Simulation summary

With CCSD(T)//ωB97X-D3(BJ), we obtain for dissociative ionization of gaseous Zn(SH)₂ to Zn(SH)⁺ + SH + 2e⁻ by electron impact (remark: not checked against measurements) a thermochemical threshold energy at 0 K of 11.77 eV.